Within r2SCAN meta-GGA, Ba1 La2 Se4(100) surface (space group I-42d, No. 122) (another cut) (remark: perhaps lowered by a distortion) is found to have a surface energy per unit area of 0.63 J/m2.
La6 O12 Ta1(21-31) surface (space group R-3, No. 148) was studied in r2SCAN meta-GGA, where its surface energy per unit area equals 0.64 J/m2.
Li4 Pt3 Si1(11-20) surface (space group R32, No. 155) was studied in r2SCAN meta-GGA, where its surface energy per unit area equals 1.04 J/m2.
Within r2SCAN meta-GGA, C54-titanium disilicide(001) surface is found to have a surface energy per unit area of 2.00 J/m2.
Within r2SCAN meta-GGA, the (001) surface of HoPt5Si (space group P4/mmm) is found to have a surface energy per unit area of 1.86 J/m2.
Within r2SCAN meta-GGA, O13 Sr2 Ti6(100) surface (space group C2/m, No. 12) (remark: may be polar) is found to have a surface energy per unit area of 0.94 J/m2.
C2 Ta1 Zr2(010) surface (space group C2/c, No. 15) was studied in r2SCAN meta-GGA, where its surface energy per unit area equals 2.56 J/m2.
Within r2SCAN meta-GGA, B3 aluminium antimonide(100) surface is found to have a surface energy per unit area of 0.88 J/m2.
Within r2SCAN meta-GGA, Co5 Fe2(401) surface (space group C2/m, No. 12) is found to have a surface energy per unit area of 2.55 J/m2.
Within r2SCAN meta-GGA, the (001) surface of MgCd3Te4 (space group Amm2) is found to have a surface energy per unit area of 0.36 J/m2.
Within r2SCAN meta-GGA, Co2 Ge4 Sm3(20-3) surface (space group C2/m, No. 12) is found to have a surface energy per unit area of 1.10 J/m2.
The (10-11) surface of La2RhSi3 (space group P6/mmm) was studied in r2SCAN meta-GGA, where its surface energy per unit area equals 1.38 J/m2.
Within r2SCAN+rVV10, the (010) surface of ScInTe3 (space group Cmc21) is found to have a surface energy per unit area of 0.13 J/m2.
Nb4 O11 Sr4(211) surface (space group P4/mmm, No. 123) was studied in r2SCAN meta-GGA, where its surface energy per unit area equals 1.26 J/m2.
In2 Te8 Zn5(100) surface (space group I-4m2, No. 119) was studied in r2SCAN+rVV10, where its surface energy per unit area equals 0.40 J/m2.
Within r2SCAN meta-GGA, Si3 Y4(411) surface (space group I-43d, No. 220) is found to have a surface energy per unit area of 1.43 J/m2.